compound & system & method & remark & binding energy of the Ir 4f7/2 photoemission line (zero at the Fermi level, calibrated using one measured line) [eV] & ΔBE(Ir 4f7/2) vs. the substrate peak [eV] \\
\hline
pristine iridium (111) substrate & surface Ir atom (bonded to 9 Ir, and to 2 C of the adsorbate; 0.1 Å above the adsorbate-free surface's top heavy atom; one of 2 alike) beside intact adsorbed benzene, θ = 0.98 nm⁻² & PBEsol ΔSCF on r2SCAN+rVV10 geometries & its lab check passed, but had no case like this & 60.63 & -0.17 \\